Computed values

With DFT-r2SCAN, we obtain for tetragonal FeNi9Si2 (P4/mmm, No. 123) a L* value of 86, an a* of 0.00, a CIELAB b* (+ yellow, − blue) of 4 and a chroma C* of 4.
Calculations on monoclinic Pd4Ge3Si (Pm, No. 6) with DFT-r2SCAN yield a L* value of 78, an a* of -1, a CIELAB b* (+ yellow, − blue) of 0.00 and a chroma C* of 1.
With DFT-r2SCAN, we obtain for monoclinic La5Ni4 (C2/m, No. 12) a L* value of 81, an a* of 1, a CIELAB b* (+ yellow, − blue) of 4 and a chroma C* of 4.
With DFT-r2SCAN, we obtain for La2AuGa3 (Pmm2) a L* value of 72, an a* of 0.00, a CIELAB b* (+ yellow, − blue) of 1 and a chroma C* of 1.